DFT results

B2 AlIr [Pm-3m, cubic]
functional: PBEsol
remark: doubtful
density of states N(E) averaged over approximately EF ± 0.2 eV: 0.268 states/eV per atom

Ca2NBr [R-3m, rhombohedral], under biaxial strain of +2.25% in the (0001) plane, other dimensions fixed
functional: PBEsol
strain energy per atom: 9.766 meV/atom
mean in-plane stress σ∥ (positive = tensile): 3.354 GPa